First-principles data

Q: What does HSE06 ΔSCF on r2SCAN+rVV10 geometries give for a surface O atom (bonded to 3 Zn, and to Si of the adsorbate; 0.2 Å above the adsorbate-free surface's top heavy atom) beside reacted SiMe3Cl (split into C3H9Si (on O) and Cl (on Zn)) on bare wurtzite ZnO(10-10) (coverage 0.75 per nm²) (remark: its lab check passed, but had no case like this; other products may be lower)?
A: The O 1s binding energy (referenced to the vacuum level of the adsorbate-free surface, calibrated to one measured line) is 536.56 eV and the ΔBE(O 1s) vs. the substrate peak is 1.19 eV.